formula; system; theory; remark; result
amorphous InGaZnO4 of low density (5.24 g/cm³); "In atom (with a share of the trapped electrons; neighbours O at 2.10, 2.20 and 2.29 Å; nearest metal In at 2.74 Å; 4.5 Å from the defect) at interstitial H (charge -1; as a hydroxyl; nearest metals Zn at 2.6 Å, In at 2.7 Å, In at 2.7 Å, Ga at 3.0 Å and Ga at 3.3 Å)"; HSE06 ΔSCF on r2SCAN geometries; "not checked against measurements; a learned potential made the glass; metals trap two of the electrons, and in HSE06 such forms are almost never as stable as charge +1; includes a lasting rearrangement of the glass; without the cell's charged background, about 0.2 eV higher per unit of positive charge"; indium 3d core-level binding energy minus its mean value in the film without defects -0.61 eV
the gas-phase reaction InEt → InH + C2H4; -; ωB97M(2)//PBE0-D3(BJ); not checked against measurements; one-step activation enthalpy at 298 K 105.3 kJ mol⁻¹